crystal & symmetry & case & theory & mean density of states in a window of roughly ±0.4 eV centred on E_F [states/eV per atom] \\
\hline
Ti-Co-Ir-Pt compound Ti2Co4IrPt & P4/mmm & 1 + 1 superlattice & DFT (r2SCAN) & 0.945 \\